r2SCAN+rVV10 predicts that the (001) surface of PtTeI2 in P21/m has a surface energy of 0.17 J/m².
r²SCAN gives the (110) surface of BiO2 in C2/c (remark: may be polar) a surface energy of 1.06 J/m².
r²SCAN gives the (001) surface plane of ZrVSi in P4/nmm a surface energy of 2.09 J/m².
r²SCAN gives the (010) surface of La3Ge2Cl in C2/m a surface energy of 0.80 J/m².
r²SCAN predicts that the (103) surface plane of tetragonal Ru₂Si₃ (remark: may be polar) has a surface energy of 2.10 J/m².
r²SCAN predicts that the (11-26) surface plane of Ba₂Zr₇O₁₆ in R-3 has a surface energy of 1.10 J/m².
r²SCAN gives the (110) surface plane of Cu₂HgGeSe₂S₂ in C2 a surface energy of 0.41 J/m².
r²SCAN predicts that the (103) surface plane of ordered HgGe₀.₅Si₀.₅P₂ in I-4 (remark: may be polar) has a surface energy of 0.73 J/m².
GGA-PBEsol gives the (103) surface plane of La₄In₂O in I4/mmm a surface energy of 0.90 J/m².
r2SCAN+rVV10 predicts that the (151) surface plane of LaAg₂Sb₂ in Cmcm has a surface energy of 0.90 J/m².
r²SCAN predicts that the (110) surface plane of double perovskite Ba₂ScTaO₆ has a surface energy of 1.48 J/m².
r2SCAN+rVV10 predicts that the (100) surface plane of Bi₂Ge₂S₅ in Pnma has a surface energy of 0.30 J/m².